{"compound": "Sr2CoRuFe2Si4", "space_group": "C222", "method": "PBEsol+DMFT", "largest long-lived d-shell local moment in the paramagnetic state [Bohr magnetons]": 0.407, "maximum equal-time d-shell moment [Bohr magnetons]": 1.739, "quasiparticle mass renormalization": 1.367}
{"compound": "Pd2Ag3", "space_group": "R-3m", "method": "PBEsol+DMFT", "largest long-lived d-shell local moment in the paramagnetic state [Bohr magnetons]": 0.015, "maximum equal-time d-shell moment [Bohr magnetons]": 0.596, "quasiparticle mass renormalization": 1.031}
{"compound": "CuV2O6", "space_group": "P-1", "system": "uniaxial strain ε = +0.5% along [001]", "method": "PBEsol+DMFT", "largest long-lived d-shell local moment in the paramagnetic state [Bohr magnetons]": 0.804, "maximum equal-time d-shell moment [Bohr magnetons]": 0.933}
{"compound": "TaTiV2N4", "space_group": "Pmm2", "method": "PBEsol+DMFT", "largest long-lived d-shell local moment in the paramagnetic state [Bohr magnetons]": 0.403, "maximum equal-time d-shell moment [Bohr magnetons]": 1.729, "quasiparticle mass renormalization": 1.347}
{"compound": "Ti2HfMoC4", "space_group": "P2/m", "method": "PBEsol+DMFT", "largest long-lived d-shell local moment in the paramagnetic state [Bohr magnetons]": 0.110, "maximum equal-time d-shell moment [Bohr magnetons]": 1.727, "quasiparticle mass renormalization": 1.069}
{"compound": "Ti8Mo2NiPt", "space_group": "I4/mmm", "system": "under biaxial strain of -1.5% in the (100) plane", "method": "PBEsol+DMFT", "largest long-lived d-shell local moment in the paramagnetic state [Bohr magnetons]": 0.178, "maximum equal-time d-shell moment [Bohr magnetons]": 1.752, "quasiparticle mass renormalization": 1.180}
{"compound": "LaMgNi2Ga2", "space_group": "P-3m1", "method": "PBEsol+DMFT", "largest long-lived d-shell local moment in the paramagnetic state [Bohr magnetons]": 0.051, "maximum equal-time d-shell moment [Bohr magnetons]": 0.967, "quasiparticle mass renormalization": 1.147}
{"compound": "Ti3Sb", "space_group": "Pm-3n", "method": "PBEsol+DMFT", "largest long-lived d-shell local moment in the paramagnetic state [Bohr magnetons]": 0.329, "maximum equal-time d-shell moment [Bohr magnetons]": 1.702, "quasiparticle mass renormalization": 1.304}
{"compound": "Mn2CoGe", "space_group": "F-43m", "system": "under biaxial strain of -1% in the (001) plane", "method": "PBEsol+DMFT", "largest long-lived d-shell local moment in the paramagnetic state [Bohr magnetons]": 3.323, "maximum equal-time d-shell moment [Bohr magnetons]": 3.528}
{"compound": "Hf2ZrTi3N6", "space_group": "C2/m", "system": "at 3 GPa", "method": "PBEsol+DMFT", "largest long-lived d-shell local moment in the paramagnetic state [Bohr magnetons]": 0.105, "maximum equal-time d-shell moment [Bohr magnetons]": 1.438, "quasiparticle mass renormalization": 1.148}
{"compound": "marcasite FeS2", "system": "under 2 GPa", "method": "PBEsol+DMFT", "largest long-lived d-shell local moment in the paramagnetic state [Bohr magnetons]": 0.018, "maximum equal-time d-shell moment [Bohr magnetons]": 1.414}
{"compound": "CrAu2Pd", "space_group": "P4/mmm", "method": "PBEsol+DMFT", "largest long-lived d-shell local moment in the paramagnetic state [Bohr magnetons]": 4.434, "maximum equal-time d-shell moment [Bohr magnetons]": 4.504}